Calculated properties

Calculations on Sr2LaTa3O11 [Immm] with r2SCAN meta-GGA yield a ρ of 7.04 g cm⁻³, an energy relative to the most stable decomposition products of 24 meV per atom and a cohesive energy (E_coh) of 7.06 eV atom⁻¹. With the study of adsorption in HSE06+D4 (starting from r2SCAN+rVV10's structures), we obtain for the tetradymite-type Sb2Te2Se(11-20) surface (slab: large) an energy of adsorption of CO from the D4-corrected HSE06 hybrid functional of -0.19 eV. Calculations on pyrochlore Bi2Sn2O7 [Fd-3m] with HSE06 hybrid DFT yield a computed minimum vertical gap between the valence and conduction bands of 4.21 eV. Calculations on Zr8O3N2 [R-3m] with r2SCAN meta-GGA yield an E_form of -1.83 eV atom⁻¹.